Compound & Symmetry & Functional & Remark & Magnetic moment [μB/atom] \\
\hline
NdTa3S6 & #155 & PBE & 4f moments left out & 0.00 \\
ScVF6 & #74 & r2SCAN+U & the magnetic order is undecided & 0.25 \\
Sr(OH)2·2H2O & #8 & r2SCAN+rVV10 & - & 0.00 \\
Li5Cu2C12 & #187 & PBE & - & 0.00 \\
rock-salt LaTe & Fm-3m & r2SCAN+rVV10 & - & 0.00 \\
Ta5NbCN2 & #8 & r²SCAN & - & 0.00 \\
Cs2BiSbO4 & C2 & r2SCAN+rVV10 & - & 0.00 \\
TlLuSe2 & R-3m & PBE & - & 0.00 \\
NiPdGe & P4/nmm & r²SCAN & - & 0.00 \\
Na2Ag2SnS4 & #72 & r2SCAN+rVV10 & - & 0.00 \\
Ba2ThSb4 & #12 & r²SCAN & - & 0.00 \\
Tl3PaSe4 & #13 & r2SCAN+rVV10 & - & 0.00 \\
BaSrPb & Pnma & r2SCAN+rVV10 & - & 0.00 \\
YbMgGa & #62 & r²SCAN & - & 0.00 \\
MnOF & #92 & PBE & - & 0.00 \\
TiSi2O6 & #2 & r2SCAN+rVV10 & - & 0.00 \\
C15 HfW2 & #227 & r2SCAN+rVV10 & - & 0.00 \\
anti-K2NiF4-type Sr4P2O & - & r2SCAN+rVV10 & - & 0.00 \\
CaRuRh2B2 & #65 & r²SCAN & - & 0.00 \\
FeCo2Ge6 & P-3m1 & r²SCAN & - & 0.00 \\
Li2Ni3F12 & #148 & r2SCAN+U & the magnetic order is undecided & 0.12 \\
Cs3IrO2 & #136 & r²SCAN & the magnetic order is undecided & 0.33 \\
Rb2CoO3 & #63 & r2SCAN+U & - & 0.00 \\
SnTaS2 & #194 & r²SCAN & - & 0.00 \\
disodium peroxide (NaO) & #64 & PBE & - & 0.00 \\
UTiTe3 & Cmcm & PBE & - & 0.75 \\
K2NiF4-type calcium orthosilicate & #139 & HSE06 & - & 0.00 \\
Ca2PtCu & #38 & r²SCAN & - & 0.00 \\
CrHF2 & #141 & r2SCAN+U & - & 0.00 \\
LiOsMoO6 & #102 & r2SCAN+U & - & 0.00 \\
indium(II) selenide (InSe) & #45 & vdW-DF3-opt2 & - & 0.00 \\
CsLiRe2O8 & P-3m1 & r²SCAN & - & 0.00 \\